Calculated properties

| crystal | symmetry | theory | static permittivity |
|---|---|---|---|
| Lu₃ScS₃O₄ | Amm2 | GGA-PBEsol | 20.7 |